SmPd6Ge4 [P-6m2] by DFT-r2SCAN (remark: 4f moments left out) -> net magnetic moment μ 0.00 μ_B/atom
Na5TlCo2Hf2V6O24 [C2] by DFT-r2SCAN (remark: the magnetic order is undecided) -> net magnetic moment μ 0.15 μ_B/atom